First-principles data

trifluoroacetylacetone (enol) adsorbed on bare Mo(110), adsorbed without dissociation, 0.89/nm² by r2SCAN+rVV10 -> shortest bond from adsorbate O to surface Mo 2.10 Å, shortest bond from adsorbate C to surface Mo 2.16 Å, largest change in C-O bond length on adsorption 0.162 Å, largest change in C-C bond length on adsorption 0.108 Å, largest change in O-H bond length on adsorption -0.057 Å